{"formula": "β-Ga2O3", "sg": "C2/m", "case": "F on O's site next to Ti on Ga's site, charge +1, spin 1/2, on the O site with 3 Ga at a mean 1.91 Å and the Ga site with 6 O at a mean 2.00 Å, about C1 symmetry, nucleus: Ga with 4 O at 1.82 to 1.87 Å, 3.39 Å from the atom with the most spin", "xc": "r²SCAN on HSE06 geometries", "remark": "the isotropic part lacks core polarization; in a test radical the isotropic part was over 25% off the all-electron value", "A_iso(⁶⁹Ga) [MHz]": 26.9, "anisotropic part (A∥ − a_iso)/2 of the ⁶⁹Ga hyperfine interaction [MHz]": 0.90}
{"formula": "wurtzite gallium(III) nitride", "sg": "No. 186", "case": "In substituting for Ga next to Zn substituting for Ga (InGa–ZnGa), charge 0, spin 1/2, about Cs symmetry, nucleus: Ga with 4 N at 1.93 to 1.96 Å, 5.04 Å from the atom with the most spin, mean of 2 alike", "xc": "r²SCAN on HSE06 geometries", "remark": "the isotropic part lacks core polarization; in a test radical the isotropic part was over 25% off the all-electron value", "A_iso(⁶⁹Ga) [MHz]": -17.6, "anisotropic part (A∥ − a_iso)/2 of the ⁶⁹Ga hyperfine interaction [MHz]": 2.25}